First-principles data

A neutral oxygen monovacancy (site 3 of 5) in Bi3NbO7 in C2221, no. 20 (supercell of 44 atoms) was studied in r²SCAN, where its avg. 1NN radial relaxation around the defect (+ outward, − inward) equals -0.032 Å and its largest atomic shift in the host crystal equals 0.193 Å.

A neutral S vacancy (site 1 of 3) in Pd2SeS3 in P21 (24-atom cell) was studied in r²SCAN, where its avg. 1NN radial relaxation around the defect (+ outward, − inward) equals -0.169 Å and its largest atomic shift in the host crystal equals 0.505 Å.

Within r²SCAN, a neutral tantalum monovacancy in TiTaMo2 in P4/mmm, no. 123 (supercell of 32 atoms) is found to have an avg. 1NN radial relaxation around the defect (+ outward, − inward) of -0.178 Å and a largest atomic shift in the host crystal of 0.179 Å.

Within GGA-PBEsol, a neutral germanium monovacancy in La2AuGe in P4/mmm, no. 123 (supercell of 32 atoms) is found to have an avg. 1NN radial relaxation around the defect (+ outward, − inward) of 0.045 Å and a largest atomic shift in the host crystal of 0.144 Å.

Within r²SCAN, a neutral O vacancy (site 4 of 4) in ZnSnO3 in Pnc2 (40-atom cell) is found to have an avg. 1NN radial relaxation around the defect (+ outward, − inward) of -0.008 Å and a largest atomic shift in the host crystal of 0.270 Å.

A neutral Al-on-Ni antisite in Pt3NiAl5 in P3m1 (36-atom cell) was studied in r²SCAN (remark: doubtful: a label or description may not fit the structure that was computed), where its avg. 1NN radial relaxation around the defect (+ outward, − inward) equals 0.020 Å.

A neutral copper monovacancy in LaCu4In in F-43m, no. 216 (supercell of 24 atoms) was studied in r²SCAN, where its avg. 1NN radial relaxation around the defect (+ outward, − inward) equals 0.075 Å and its largest atomic shift in the host crystal equals 0.152 Å.

A neutral barium monovacancy in BaPdTe in P63/mmc, no. 194 (supercell of 24 atoms) was studied in r²SCAN, where its avg. 1NN radial relaxation around the defect (+ outward, − inward) equals -0.001 Å and its largest atomic shift in the host crystal equals 0.034 Å.

A neutral Mg vacancy in MgIr2Sn2 in Pmmn (30-atom cell) was studied in r²SCAN, where its avg. 1NN radial relaxation around the defect (+ outward, − inward) equals -0.021 Å and its largest atomic shift in the host crystal equals 0.104 Å.

A neutral Nb-on-Hf antisite in Hf2ZrNbN4 in P4/mmm (32-atom cell) was studied in r²SCAN, where its avg. 1NN radial relaxation around the defect (+ outward, − inward) equals 0.045 Å and its largest atomic shift in the host crystal equals 0.054 Å.

A neutral aluminum monovacancy (5-fold site) in Al2O3 in P63/mmc, no. 194 (supercell of 40 atoms) was studied in r²SCAN, where its avg. 1NN radial relaxation around the defect (+ outward, − inward) equals 0.041 Å and its largest atomic shift in the host crystal equals 0.146 Å.

Within r²SCAN, neutral nickel on the gold site (12-fold site) in Ni3Au4 in I4/mmm, no. 139 (supercell of 35 atoms) is found to have an avg. 1NN radial relaxation around the defect (+ outward, − inward) of -0.080 Å and a largest atomic shift in the host crystal of 0.168 Å.